Computed values

## gaseous TiF4(NH3), name: amminetetrafluorotitanium
binary-encounter-Bethe (BEB) theory on G0W0 levels//ωB97X-D3(BJ) results
remark: not checked against measurements
total electron-impact ionization cross section at 200 eV: 9.93 Å²
total electron-impact ionization cross section at 500 eV: 6.50 Å²
total electron-impact ionization cross section at 1000 eV: 4.12 Å²

## gaseous GeH4, name: germane
binary-encounter-Bethe (BEB) theory on G0W0 levels//ωB97X-D3(BJ) results
remark: not checked against measurements
total electron-impact ionization cross section at 200 eV: 3.52 Å²
total electron-impact ionization cross section at 500 eV: 1.93 Å²
total electron-impact ionization cross section at 1000 eV: 1.14 Å²

## gaseous WHF5, name: pentafluorohydridotungsten
binary-encounter-Bethe (BEB) theory on G0W0 levels//ωB97X-D3(BJ) results
remark: not checked against measurements
total electron-impact ionization cross section at 200 eV: 9.39 Å²
total electron-impact ionization cross section at 500 eV: 6.24 Å²
total electron-impact ionization cross section at 1000 eV: 3.98 Å²

## gaseous NH, name: imidogen
binary-encounter-Bethe (BEB) theory on G0W0 levels//ωB97X-D3(BJ) results
remark: not checked against measurements
total electron-impact ionization cross section at 200 eV: 1.78 Å²
total electron-impact ionization cross section at 500 eV: 1.08 Å²
total electron-impact ionization cross section at 1000 eV: 0.664 Å²